{"compound": "triclinic PrCu16Zn7AlGe7S32", "space_group": "P1", "method": "B3LYP", "mass per unit volume [g cm⁻³]": 4.08, "formation energy ΔEcp relative to the most competing phases [meV/atom]": 32}
{"compound": "triclinic Ni13FeO14", "space_group": "P-1", "method": "r2SCAN+U", "mass per unit volume [g cm⁻³]": 6.71, "formation energy ΔEcp relative to the most competing phases [meV/atom]": 13}
{"compound": "orthorhombic Li2TaO3", "space_group": "Immm", "method": "DFT (r2SCAN)", "mass per unit volume [g cm⁻³]": 7.38, "formation energy ΔEcp relative to the most competing phases [meV/atom]": 100, "cohesion energy [eV per atom]": 5.84, "density of states at the Fermi level [per eV per atom]": 0.18}
{"compound": "rhombohedral Tl2SrSe2", "space_group": "R-3m", "method": "DFT (r2SCAN)", "mass per unit volume [g cm⁻³]": 6.67, "formation energy ΔEcp relative to the most competing phases [meV/atom]": 4, "cohesion energy [eV per atom]": 3.42}
{"compound": "Ti25N26", "space_group": "R-3m", "method": "DFT (r2SCAN)", "mass per unit volume [g cm⁻³]": 5.36, "cohesion energy [eV per atom]": 6.62, "density of states at the Fermi level [per eV per atom]": 0.41}
{"compound": "triclinic K12Cd5BeTe11", "space_group": "P1", "method": "r2SCAN+rVV10", "mass per unit volume [g cm⁻³]": 3.76, "formation energy ΔEcp relative to the most competing phases [meV/atom]": 60, "cohesion energy [eV per atom]": 2.65}
{"compound": "tetragonal In3GaS6", "space_group": "I4_1/amd", "method": "DFT (r2SCAN)", "mass per unit volume [g cm⁻³]": 4.42, "formation energy ΔEcp relative to the most competing phases [meV/atom]": 23, "cohesion energy [eV per atom]": 3.54}
{"compound": "orthorhombic HfTi2O6", "space_group": "Pbcn", "method": "r2SCAN+U", "mass per unit volume [g cm⁻³]": 6.49, "formation energy ΔEcp relative to the most competing phases [meV/atom]": 9}